DFT results

r²SCAN predicts that FeBAs (Cmcm, #63) has a bulk modulus K of 40 GPa. HSE predicts that Ga5SbAs4 (I-4, #82) has a theoretical band-gap energy of 1.26 eV. r²SCAN gives delafossite silver indium oxide(01-15) surface a surface energy γ of 1.01 J/m^2. G0W0@r2SCAN, with the vacuum from r2SCAN gives the (0001) surface of corundum-type Mg4Ta2O9 (P-3c1) (remark: about 1.7 eV more on a face of like energy) an ionisation potential of the most stable crystal face from one-shot GW of 7.16 eV and a depth of the G0W0 conduction band minimum below the vacuum level at the most stable surface of 0.22 eV.